Computed values

PBEsol gives diffusion of the Si self-interstitial along the coincidence interface of tetragonal MoSi2(110) with TiN(001) (matched at 6:12 surface cells, rotated by 1.7°, TiN strained by 2.7% and -3.8%) (remark: the same calculation in r2SCAN missed its lab check; an idealized interface) an E_seg relative to the same defect in bulk MoSi₂ (negative = bound) of -3.61 eV.
RPBE predicts that diffusion of the pair of substitutional Sn and a vacancy on Si sites along the (114)[1-10] symmetric tilt grain boundary in C11b MoSi2 (remark: not checked against measurements; may be too low, as the bulk's cell is small) has an E_seg relative to the same defect in bulk MoSi₂ (negative = bound) of -3.68 eV.